According to DFT (r2SCAN), Y2AlSi2 in Immm has a mean Bader charge (Y) of 1.52 e, a mean Bader charge (Al) of 0.68 e and a mean Bader charge (Si) of -1.87 e. At the DFT (r2SCAN) level, beta-IrSn4 shows a states at the Fermi level per eV per atom of its element (Ir 5d) of 0.18, a states at the Fermi level per eV per atom of its element (Sn 5s) of 0.060 and a states at the Fermi level per eV per atom of its element (Sn 5p) of 0.29. At the r2SCAN+U level, Ra2CrNpO6 (radium chromium neptunium oxide) in No. 225 shows a site moments (Cr) of 2.49 μB and a site moments (Np) of -1.81 μB. According to DFT (r2SCAN), LaNi2AsN in No. 63 has a mean interband ε2 from 800 to 2500 nm of 27. According to DFT (r2SCAN), Li2MnTi2S6 (lithium manganese titanium sulfide) in No. 12 has an electron effective mass of 0.88 m_e. According to r2SCAN+rVV10, CaGe3Br8 in R-3m has a nearest neighbours (Ge–Br) of 2.81 Å and a nearest neighbours (Ca–Br) of 2.87 Å. According to DFT (r2SCAN), Zr5RhCu4 in P4/mmm has a states at the Fermi level of 0.67 per eV per atom. According to r2SCAN+rVV10, Y6Ge2BiTe3 in No. 12 has an absorption of a small sphere in water (400 to 700 nm) of 13 μm²/μm³ and an absorption of a small sphere in water (700 to 1350 nm) of 3.5 μm²/μm³. At the r2SCAN+rVV10 level, NbS2I2 in No. 12 shows a mean Bader charge (Nb) of 1.61 e, a mean Bader charge (S) of -0.37 e and a mean Bader charge (I) of -0.44 e. At the DFT (r2SCAN) level, Hf2ZrC2 (hafnium zirconium carbide) in No. 166 shows a unscreened plasma energy of free electrons of 3.57 eV, a least unscreened plasma energy over polarisations of 3.06 eV, a lowest plasmon of 15.01 eV, a sunlight absorbed by an opaque piece of 52 %, a daylight through a 10 nm film of 30 % and a width of hyperbolic range of 0.00 eV. According to r2SCAN+rVV10, C10H14N4O2 in Cc has a nearest neighbours (H–O) of 1.00 Å, a nearest neighbours (H–N) of 1.02 Å, a nearest neighbours (C–H) of 1.08 Å, a nearest neighbours (C–O) of 1.25 Å, a nearest neighbours (C–N) of 1.36 Å and a nearest neighbours (C–C) of 1.39 Å. According to DFT (r2SCAN), the Sc-Pt-Al compound Sc2Pt7Al12 in No. 174 has a nearest neighbours (Pt–Al) of 2.51 Å and a nearest neighbours (Sc–Pt) of 2.99 Å. According to DFT (r2SCAN), the La-Ir-Sn compound La2IrSn3 in No. 8 has a plasma frequency of 2.55 eV, a rms Fermi velocity of 3.00 ×10⁵ m/s, a resistivity times mean free path of 24.7 ×10⁻¹⁶ Ω m², a lowest plasma frequency of 2.36 eV, a highest plasma frequency of 2.83 eV and a resistivity times mean free path along best axis of 21.5 ×10⁻¹⁶ Ω m². According to DFT (r2SCAN), the La-Zn-In compound La8ZnIn2 in No. 12 has a formation energy of -0.32 eV/atom. At the r2SCAN shifted to the HSE06 gap level, LiMgN in Pnma shows an onset of direct absorption at 1 per μm of 3.58 eV, a calculated onset above band gap of 0.11 eV, an onset of direct absorption at 10 per μm of 4.25 eV, a direct absorption at 589 nm of 0.00 per μm and an efficiency of an ideal solar cell 0.5 μm thick by direct absorption of 1.0 %. According to DFT (r2SCAN), the La-Pd-In-Al compound LaPd4In2Al in No. 166 has an electrons per atom (filled shells, In 5s) of 1.1, a band centre from the Fermi level (filled shells, In 5s) of -6.16 eV, an electrons per atom (filled shells, In 5p) of 2.1, a band centre from the Fermi level (filled shells, In 5p) of -2.96 eV, an electrons per atom (filled shells, Al 3p) of 2.0 and a band centre from the Fermi level (filled shells, Al 3p) of -4.18 eV.